Simulation summary

DFT (r2SCAN) predicts that NiLaBaO4 (P4/mmm, no. 123) has a formation energy of -2.55 eV/atom.

r2SCAN+rVV10 gives RuCo3Fe2Si2 (P-4m2, no. 115) a formation energy of -0.41 eV/atom.

DFT (r2SCAN) gives Zr13Co14Pb7Te6 (R3) a formation energy of -0.45 eV/atom.

r2SCAN+rVV10 gives Mo3W3K2Te6 (P21/m, no. 11) a formation energy of -0.48 eV/atom.

DFT-PBEsol gives CoOsIr (P-3m1) a formation energy of 0.04 eV/atom.

r2SCAN+rVV10 gives Fe2(NH3)2O3 (P-1) a formation energy of -0.81 eV/atom.

DFT-PBE predicts that AlRe2 (I4/mmm, no. 139) has a formation energy of -0.25 eV/atom.

DFT (r2SCAN) gives Pd5Rh4Ti2Mg (P4/mmm, no. 123) a formation energy of -0.60 eV/atom.